DFT results

EAM (force field) gives Pt2NiAl3 (P-4m2) (remark: without LO-TO splitting) a maximum zone-center phonon frequency (no LO-TO splitting) of 294 1/cm.
PET-OMat-S (machine-learned potential) gives ordered CdS0.75Te0.25 (Pm, No. 6) a K0 of 47 GPa.